First-principles data

We ran r²SCAN on Co$_2$Ni$_3$ in P4$_1$32, No. 213 and found that its magnetic moment is 1.18 Bohr magnetons per atom.

When NbVO2F6 in Cm is calculated with r2SCAN+rVV10, the magnetic moment is 0.00 Bohr magnetons per atom.

When HgSc2Se2S2 in P-3m1 is calculated with r2SCAN+rVV10, the magnetic moment is 0.00 Bohr magnetons per atom.

We ran r²SCAN on Au3Zn2Al in P-3m1 and found that its magnetic moment is 0.00 Bohr magnetons per atom.

When RbPb$_2$I$_4$Br in I4/mcm, No. 140 is calculated with vdW-DF3-opt2, the magnetic moment is 0.00 Bohr magnetons per atom.

When Cr8Se13 in P-1 is calculated with r²SCAN, the magnetic moment is 1.05 Bohr magnetons per atom.

When Nb$_3$Rh$_4$Sb$_4$ in P$\bar{4}$3m, No. 215 is calculated with r²SCAN, the magnetic moment is 0.00 Bohr magnetons per atom.

When ZnBeTe2 in Pmc21 is calculated with r²SCAN, the magnetic moment is 0.00 Bohr magnetons per atom.

When Ni$_7$Nb$_{16}$VO$_{48}$ in C2, No. 5 is calculated with r2SCAN+U (remark: the magnetic order is undecided), the magnetic moment is 0.15 Bohr magnetons per atom.

When Cu$_2$CdSiSe$_2$S$_2$ in Pmn2$_1$, No. 31 is calculated with r2SCAN+rVV10, the magnetic moment is 0.00 Bohr magnetons per atom.

When ordered Mg$_{0.8}$Zn$_{0.2}$O in I4/m, No. 87 is calculated with r²SCAN, the magnetic moment is 0.00 Bohr magnetons per atom.

We ran r2SCAN+rVV10 on Li12HgCd5S12 in Cmm2 and found that its magnetic moment is 0.00 Bohr magnetons per atom.

When Zr$_5$Bi$_3$O in P6$_3$/mcm, No. 193 is calculated with r²SCAN, the magnetic moment is 0.00 Bohr magnetons per atom.

We ran r2SCAN+rVV10 on NiNb$_3$F$_{18}$ in R$\bar{3}$, No. 148 (remark: the magnetic order is undecided) and found that its magnetic moment is 0.14 Bohr magnetons per atom.

When Mn4SiSb2 in I4/mcm is calculated with r²SCAN, the magnetic moment is 0.00 Bohr magnetons per atom.

When PdSb$_{32}$O$_{47}$ in P1, No. 1 is calculated with HSEsol, the magnetic moment is 0.00 Bohr magnetons per atom.

When Bi$_2$Mg$_{16}$O$_{19}$ in Aem2, No. 39 is calculated with r2SCAN+U, the magnetic moment is 0.00 Bohr magnetons per atom.

When WIr$_4$Tl in I4/mmm, No. 139 is calculated with r²SCAN, the magnetic moment is 0.00 Bohr magnetons per atom.

We ran r2SCAN+D4 on hydrogen silsesquioxane (H$_2$Si$_2$O$_3$) in R3m, No. 160 and found that its magnetic moment is 0.00 Bohr magnetons per atom.

We ran r2SCAN+rVV10 on In$_2$Zr$_5$Te$_8$ in C2/m, No. 12 and found that its magnetic moment is 0.00 Bohr magnetons per atom.

We ran PBEsol on La$_3$Sb$_2$Te$_3$ in P6$_3$/mcm, No. 193 and found that its magnetic moment is 0.00 Bohr magnetons per atom.

When K$_2$Ba(O$_2$)$_2$ in C2/m, No. 12 is calculated with HSE06, the magnetic moment is 0.00 Bohr magnetons per atom.

We ran r²SCAN on NaCoGa$_6$ in P4/mmm, No. 123 and found that its magnetic moment is 0.00 Bohr magnetons per atom.

We ran r²SCAN on K$_3$Ca$_{12}$Bi$_4$Se$_3$Br$_9$ in R32, No. 155 and found that its magnetic moment is 0.00 Bohr magnetons per atom.